Calculations on CH$_{2}$N(CH$_{2}$)CH$_{2}$CH$_{2}$N(a) → CH$_{2}$CH$_{2}$N(CH$_{2}$)CH$_{2}$(a) + N(a) on the Al-terminated (10$\bar{1}$1) face of Ni$_{2}$Al$_{3}$ with RPBE//rev-vdW-DF2 yield an activation barrier relative to the adsorbed reactant of 1.29 eV. With r²SCAN, we obtain for an O atom (bonded to 2 Ga and 1 Zn; 2.20 Å from the defect) at an O vacancy holding one H (charge +1; as H on metal; the missing O was bonded to 2 Ga and 1 Zn; nearest metals Ga at 1.9 Å, Zn at 2.0 Å, Ga at 2.5 Å, Ga at 2.5 Å and Zn at 3.5 Å) in amorphous Ga-Zn oxide (Ga:Zn = 2:1) (remark: such values missed their lab check; a learned potential made the glass; includes a lasting rearrangement of the glass) a ¹⁷O quadrupole coupling C_Q (eQV_zz/h) of 4.78 MHz and a η (EFG) of 0.45.